First-principles data

At the DD-PBE0 on HSE06 geometries level, a Pt(In) center in zinc blende indium(III) phosphide in F-43m, cubic (q = +1, S = 1, approx. Cs point group) (remark: the ground state is unsure) shows a total net spin on indium atoms of 0.28 electrons, a total net spin on phosphorus atoms of 1.17 electrons and a total net spin on platinum atoms of 0.55 electrons.

According to HSE06, As vacancy close to the GaAs(110)/HfO2 interface (0.9 Å deep in GaAs, measured from interface 1 (upper (110) face of GaAs against HfO2), 3 Ga + 1 Hf neighbours) (remark: one site in one model; a metastable level; includes a wider rearrangement of the stack; the defect moves or rebonds away from this site; not converged with the cell's size; this method missed its lab check; includes rebonding) has a defect transition level above the valence band of GaAs for charge -1 → -2, without lattice relaxation after the transition of 1.67 eV, a lattice relaxation energy following the vertical -1 → -2 transition of 0.54 eV, a defect transition level above the valence band of GaAs for charge -2 → -1, without lattice relaxation after the transition of 0.20 eV, a lattice relaxation energy following the vertical -2 → -1 transition of 0.93 eV and a mass-weighted distortion ΔQ (-1/-2) of 12.8 amu^½ Å.

At the r2SCAN+rVV10 level, the reaction O-Mg(C5H5)* + H2O2 → O-Mg(OOH)* + CpH (co-reactant's ligand exchange; following O-H* + MgCp2 → O-Mg(C5H5)* + CpH; the grafted Mg is bonded to one O and one OH of the surface) on OH-terminated α-cristobalite SiO2(101) with 4.9 OH nm⁻² as single silanols (computational cell spanning 1.63 nm^2) shows a newly formed Mg–O bond distance in the final state of 1.93 Å.

At the r²SCAN level, germanium diffusion via vacancies in tungsten monocarbide (WC) in P-6m2, hexagonal (substitutional on the C site, paired with V_C) (remark: not checked against measurements) shows a binding energy of the solute–vacancy pair (positive values mean binding) of 0.23 eV.

According to HSE06-D3(BJ)//r2SCAN+rVV10, a neutral Sb atom on N's site in In-adatom-stabilized clean InN(0001)-(2×2) surface (1.30 nm² simulation cell) (remark: r2SCAN+rVV10 missed its lab check; includes a rearrangement of the surface) has a segregation energy to the 4th atomic layer from the 6th (negative = energetically favored) of -0.46 eV.

At the transition-state theory on r2SCAN+rVV10 level, the reaction H2O → OH* + H* (dissociative adsorption) on adsorbate-free Pt(111) (1.07 nm² simulation cell) (remark: this method missed its lab check on barriers; its electronic state is in doubt) shows a lg(k/s⁻¹), adsorbed state → TS, at 300 °C of 4.8 and a lg(k/s⁻¹), adsorbed state → TS, at 400 °C of 5.8.

According to r²SCAN, a Ga atom (bonded to 4 O; 3.52 Å from the defect) at an O vacancy holding two H (charge +2; as one H on metal and a hydroxyl; the missing O was bonded to 2 In and 1 Zn; nearest metals In at 1.8 Å, Zn at 2.5 Å, Zn at 2.7 Å, In at 2.8 Å and Zn at 3.2 Å) in amorphous oxide with a metal composition of In:Ga:Zn = 2:1:2 (remark: not checked against measurements; a learned potential made the glass; the structure isn't a minimum in HSE06; includes a lasting rearrangement of the glass; without the cell's charged background, about 0.2 eV higher per unit of positive charge; with the core hole its sign may differ) has an initial-state Ga 1s binding energy relative to the average for gallium in the defect-free film of 0.02 eV and an initial-state ΔBE(Ga 1s) vs. the same atom without the defect of -0.07 eV.

According to HSE06 on r2SCAN geometries, an O atom (bonded to 4 In; 2.70 Å from the defect) at an O vacancy holding two H (charge 0; as two H on metals; the missing O was bonded to 4 In; nearest metals In at 2.0 Å, In at 2.2 Å, In at 2.3 Å, In at 2.4 Å and In at 3.3 Å) in amorphous In2O3 (remark: such values missed their lab check; a learned potential made the glass) has a ¹⁷O quadrupolar coupling constant C_Q of -1.92 MHz.

According to RPBE on rescaled rev-vdW-DF2 geometries, subsurface interstitial F under the Ni/Si-terminated NiSi(010) surface (axes b < a < c, the most weakly bound atom of an adsorbed layer of 10.4 F atoms/nm² (6 per cell), with the others left on the surface, most stable site up to 2.15 Å deep) (remark: the same calculation in rev-vdW-DF2 missed its lab check on pure metals; a whole plane shifted sideways, so it may depend on the slab's size; metastable, as a structure with a displaced host atom lies lower; reference state: metastable, as a structure with a displaced host atom lies lower) has a ΔE relative to on-surface F of 3.47 eV.

According to r2SCAN+rVV10, the reaction Si-O + HBr → Si-Br + H-O of one molecule with one Si-O bond in low-k organosilicate glass (SiCOH) with a 1:3 CH3:Si ratio (Si30C10O55H30 supercell) (activated complex for one scissile bond of 1.65 Å, chosen for a low-energy TS, Si under attack linked to 3 O and 1 C, leaving-group O linked to 2 Si at 122° to that bond) (remark: the glass is a bond-switching model) has a d(Si–O) between the attacked and leaving atoms of 2.12 Å, a Si–Br_mol distance at the attacked Si of 2.43 Å, a distance d(Br–H) between the molecule's Br and the H being transferred of 2.32 Å and a leaving O–transferred H separation of 0.97 Å.

According to rev-vdW-DF2//r2SCAN+rVV10, the etch step (*Ge)(*Si)SiH2 → the surface without it + SiH2(g) (SiH2 leaving; once the site has reacted with 1 H2) on (2×1) Si0.5Ge0.5(100) with one hydrogen atom chemisorbed on each atom of the surface dimers (at the Si that starts bonded to H at 1.49, H at 1.49, Si at 2.35 and Ge at 2.39 Å, whose 2.39 Å bond breaks, whose 2.35 Å bond breaks, 1.22 nm² cell) (remark: r2SCAN+rVV10 missed its lab check on barriers; no saddle was found; one random arrangement of the alloy) has an activation energy barrier of 4.24 eV.

At the r2SCAN+rVV10 level, Ca-doped layered hexagonal ZnO (25% of cation sites, layers held flat) (wz (0001) in-plane lattice, ε∥ = 0%, 1 SQS, Zn36Ca12O48) shows a cell volume per cation of 23.51 Å3, a c/a of 1.418 and an in-plane film stress, averaged over the two in-plane directions (tensile > 0) of -11.5 GPa.

At the LAK on r2SCAN geometries level, an In atom (bonded to 5 O; 3.03 Å from the defect) at an O vacancy holding two H (charge 0; as two H on metals; the missing O was bonded to 3 In and 1 Ga; nearest metals Ga at 1.8 Å, In at 2.3 Å, In at 2.4 Å, In at 2.5 Å and In at 3.6 Å) in amorphous In-Ga-Zn oxide (In:Ga:Zn = 10:1:1) (remark: such values missed their lab check, which had only other elements; a learned potential made the glass; includes a lasting rearrangement of the glass) shows a ¹¹⁵In quadrupolar coupling constant C_Q of 198 MHz.

According to ωB97M-V/SMD//B3LYP-D4, the second TS in the aqueous Si-Ge bond-breaking reaction between HF and the Si(OH)F2-GeH3 cluster model of SiGe (3 further explicit waters, etchant at 1 mol/L, associative path; at this point: Si-Ge breaks and 2 H transfers) has a Si-Ge Wiberg bond order (bond to the leaving group) of 0.18, an IAO atomic charge at the Si centre of 2.06 e and a q_IAO(leaving Ge) of -0.34 e.

At the r²SCAN level, a free-standing 2.93 nm thick (100) film of TiSi in Pnma (36 atomic layers, both faces Ti-terminated and cut 0.86 Å above the next Si layer, 300 K, current along [010]) (remark: not checked against measurements) shows a ballistic-limit G/W (chemical potential shift Δμ = -0.2 eV) of 12.2 G₀/nm, a ballistic-limit G/W (chemical potential shift Δμ = -0.1 eV) of 9.45 G₀/nm, a ballistic-limit G/W (chemical potential shift Δμ = +0.1 eV) of 8.25 G₀/nm and a ballistic-limit G/W (chemical potential shift Δμ = +0.2 eV) of 9.42 G₀/nm.

According to HSE06 on r2SCAN geometries, an O atom (bonded to 4 In; 2.61 Å from the defect) at an O vacancy (charge +2; the missing O was bonded to 3 In; nearest metals In at 2.3 Å, In at 2.5 Å, In at 2.8 Å, In at 3.2 Å and In at 3.2 Å) in a-In-Zn-O (cation ratio In:Zn = 5:1) (remark: such values missed their lab check; a learned potential made the glass; the sign means little, as η is near 1) has a ¹⁷O quadrupolar coupling constant C_Q of -3.42 MHz.